## rutile titanium dioxide, temperature: 300
Boltzmann equation in the hybrid HSE06 results
avg. phonon linewidth/frequency (300 K, BTE, HSE06): 23.11 %

## rhombohedral CuFeO3 (R-3)
r2SCAN+U results
fraction of the positive contribution to thermal expansion canceled by modes with negative Grüneisen parameters at 300 K (r2SCAN+U): 0.00 %
average linear thermal expansivity at T = 300 K from a full QHA calculation with r2SCAN+U: 7.5 ppm/K
maximum eigenvalue of the thermal expansion tensor at 300 K calculated with r²SCAN+U: 8.3 ppm/K
minimum directional thermal expansion coefficient at 300 K (r2SCAN+U): 6.7 ppm/K
lowest axial thermal expansivity at 300 K from r2SCAN with a Hubbard U correction: 6.7 ppm/K

## tetragonal Cu2CdO4 (I41/a)
r2SCAN+U results
lattice thermal conductivity along the a axis at 300 K from the Boltzmann transport equation with r2SCAN+U: 8.50 W/mK
lattice contribution to the thermal conductivity along b at 300 K (Peierls–Boltzmann equation, r2SCAN with a Hubbard U correction): 8.50 W/mK
lattice thermal conductivity along the c axis at 300 K (BTE, r2SCAN+U): 10.73 W/mK
r2SCAN+U Boltzmann-transport lattice thermal conductivity κl along the highest-κ direction at 300 K: 10.73 W/mK
MFP above which phonons contribute half of κL at 300 K from the Boltzmann transport equation with r²SCAN+U: 49.3 nm
average lattice thermal conductivity of the isotopically pure crystal at 300 K (BTE, r2SCAN+U): 9.36 W/mK

## orthorhombic ScFe6Al6 (Immm)
r²SCAN results
crystal density: 5.04 g/cm^3
energy above the convex hull of competing phases: -15 meV per atom
cohesive energy per atom: 4.46 eV/atom
N(EF): 0.43 per eV per atom

## CaMnTe2 (P-4m2)
r²SCAN results
elastic shear modulus: 5 GPa
Young's modulus: 15 GPa

## Ca9Pb3O2 (P-3m1)
r²SCAN results
elastic shear modulus: 41 GPa
Young's modulus: 96 GPa

## Bi2Ge2Se5 (P-3m1), (0001) surface
r2SCAN+rVV10 results
E_vac − E_VBM: 5.6 eV

## wakefieldite (yttrium orthovanadate)
r2SCAN's bands fitted to HSE06's (with spin-orbit coupling) results
SOC-included HSE06 gap of the input bands: 4.59 eV

## orthorhombic ScCoAl (Cmcm)
r²SCAN results
maximum magnetic moment on an individual atom: 1.46 Bohr magnetons
μ0M: 0.00 T
magnitude of the spin polarization at the Fermi level: 0.00 %
E(lowest non-FM order) − E(FM): -29.7 meV per magnetic atom

## orthorhombic Ta3Ir5 (Cmmm)
r2SCAN, intrinsic part, bands filled at 300 K results
remark: without its moments
intrinsic spin Hall conductivity calculated with r²SCAN: 213 ħ/e S/cm
r2SCAN spin Hall conductivity with spin polarization parallel to the spin current: 102 ħ/e S/cm

## Ba2ZnN2 (I4/mmm), (110) surface
r2SCAN+rVV10 results
E_vac − E_VBM: 2.7 eV

## orthorhombic NdFe6Ga6 (Immm)
r2SCAN+DMFT at 600 K with a fixed double counting results
remark: 4f levels left out
daylight transmittance of a 10 nm film of the metal from dynamical mean-field theory: 22 %
calculated paramagnetic-state gap in the dynamical mean-field theory calculation of optical properties: 0.0 eV
DMFT optical spectral weight below 0.5 eV relative to band theory: 67 %
α(5000 nm) from DMFT: 25.4 per μm
5000 nm optical reflectivity within DMFT: 81 %
α_sol (flat surface, DMFT): 42 %

## Ag2CdSiTe4 (I-4), temperature: 600, bands: hse06, carriers: holes, doping: 19
AMSET without the carriers' screening of phonons (r2SCAN's bands fitted to HSE06's, with spin-orbit coupling) results
Seebeck coefficient calculated with AMSET at 600 K and a hole concentration of 10¹⁹ cm⁻³: 389 μV K⁻¹
(S²σ)_max for hole doping (AMSET, T = 600 K): 16.8 μW/(cm K²)
maximum p-type power factor along the best axis at 600 K from AMSET: 16.8 μW/(cm K²)
ratio of the maximum p-type power factor along the best axis to the worst-axis power factor at the same carrier concentration (AMSET, 600 K): 1.0
peak p-type ZT at 600 K with an assumed lattice thermal conductivity: 0.67

## orthorhombic Sc5MgIn2 (Amm2), (104) surface
r²SCAN results
E_surf: 1.2 J/m²

## cubic ScNi (Pm-3m), (111) surface, nonmagnetic calculation
PBEsol results
work function φ: 3.4 eV

## Sc3MgIr2 (P4/mmm)
r²SCAN results
electrical resistivity at 300 K: 17 μΩ-cm